* KRhSe2 (P-3m1), (10-10) surface, 16.5 Å film: PET-MAD-S 1.6 (machine-learned potential) surface energy 0.48 J/m²
* CaCu2Si(10-10) slab (R-3m), 7.1 Å slab: PET-OMAD-S (machine-learned potential) surface energy 1.45 J/m²
* Y5CuTe4 (I4/m), (110) surface, 20.1 Å film: PBEsol surface energy 0.64 J/m²
* PtPd3Ni4 (I4/mmm), (100) surface, 5.7 Å film: r²SCAN+rVV10 (remark: doubtful: it includes the strain energy of another functional's geometry) surface energy 2.33 J/m²
* α-diniobium carbide(010) slab (Pnma), 7.7 Å slab: r²SCAN surface energy 3.20 J/m²
* NaO (sodium peroxide) (Cmce), (110) slab, 10.7 Å slab: HSE06 surface energy 0.56 J/m²
* Ta2NbWC2 (P3m1), (11-20) surface, 7.7 Å film: PBEsol surface energy 3.71 J/m²
* SrPdCuGe2(100) slab (I-4m2), 4.3 Å slab: HSE06 (remark: doubtful: it includes the strain energy of another functional's geometry) surface energy 0.90 J/m²
* CePtIn(10-10) slab (P-62m), 19.5 Å slab: PBEsol surface energy 1.45 J/m²
* TiTaO4 (P2/c), (010) surface, 16.9 Å film: HSE06 (remark: doubtful: it includes the strain energy of another functional's geometry) surface energy 1.27 J/m²
* MgPb2S2Se(11-20) slab (P3m1), 10.1 Å slab: PET-OMat-S (machine-learned potential) surface energy 0.40 J/m²
* Pt4Cu(110) slab (I4/m), 12.9 Å slab: r²SCAN surface energy 2.28 J/m²
* V11Ir (Immm), (001) surface, 12.5 Å film: OFR2 (remark: doubtful: it includes the strain energy of another functional's geometry) surface energy 2.91 J/m²
* CaMg3 (P63/mmc), (0001) surface, 10.6 Å film: optB88-vdW (remark: doubtful: it includes the strain energy of another functional's geometry) surface energy 0.61 J/m²
* Ag2Cu (P4/nmm), (101) surface, 8.2 Å film: PBEsol surface energy 1.27 J/m²
* ordered ZnSe0.4Te0.6(100) slab (Imm2), 6.3 Å slab: PBEsol surface energy 0.37 J/m²
* Ti3PdAl2(100) slab (Cmmm), 9.5 Å slab: EAM (force field) surface energy 1.24 J/m²
* In3Se2(10-11) slab (R-3m), 3.5 Å slab: r²SCAN surface energy 0.47 J/m²
* Zr3Ti3GeSi2(10-10) slab (P-62m), 18.2 Å slab: HSE06 (remark: doubtful: it includes the strain energy of another functional's geometry) surface energy 2.55 J/m²
* B2 zirconium cobalt(110) slab (Pm-3m), 13.3 Å slab: SevenNet-l3i5 (machine-learned potential) (remark: not the ground state) surface energy 1.22 J/m²
* LuAgTe2(101) slab (P-42_1m), 7.7 Å slab: r²SCAN+D3(BJ)-ATM+SOC (remark: doubtful: it includes the strain energy of another functional's geometry) surface energy 0.58 J/m²
* Cs2SiH6(11-20) slab (P-3m1), 5.7 Å slab: PET-MAD-S 1.6 (machine-learned potential) surface energy 0.29 J/m²
* Ti2TaCu6(11-20) slab (P6/mmm), 10.9 Å slab: r²SCAN+SOC (remark: doubtful: it includes the strain energy of another functional's geometry) surface energy 2.45 J/m²
* SrCa2Ir(001) slab (Cmcm), 9.2 Å slab: mBEEF (remark: doubtful: it includes the strain energy of another functional's geometry) surface energy 0.45 J/m²